{"compound": "hexagonal La₂O₃", "space_group": "P3̄m1, No. 164", "system": "Sr_La–Hf_La complex, q = 0, 4-fold coordinated O site, host O–La bond lengths 2.37–2.45 Å", "method": "r²SCAN", "remark": "such values missed their lab check, which had only other elements", "initial-state shift in La 3d core-electron binding energy (ΔCEBE) from its perfect-crystal value, for a single atom 5.5 Å from the defect center [eV]": -0.22}